Computed values

- wurtzite GaN in P6_3mc, N vacancy next to Mn replacing Ga, charge -1, spin 2, about C1 symmetry, nucleus: Ga with 4 N at 1.92 to 1.96 Å, 5.36 Å from the atom with the most spin: HSE (remark: may be spin-contaminated) ⁶⁹Ga quadrupolar coupling constant C_Q -5.88 MHz, electric field gradient asymmetry parameter 0.59, Voronoi spin population of the atom -0.007 electrons, PAW-sphere s spin population of the atom -0.003 electrons, local p-channel spin population (PAW-sphere projection) -0.003 electrons, d contribution to the site's PAW-sphere spin magnetisation -0.001 electrons
- β-Ga2O3 in C2/m, Al on Ga's site next to Li on Ga's site, charge 0, spin 1, on the Ga site with 4 O at a mean 1.84 Å and the Ga site with 6 O at a mean 2.00 Å, about C1 symmetry, nucleus: Ga with 4 O at 1.81 to 1.89 Å, 1.89 Å from the atom with the most spin: PBEsol on HSE06 geometries ⁶⁹Ga quadrupolar coupling constant C_Q -20.5 MHz, Voronoi spin population of the atom -0.004 electrons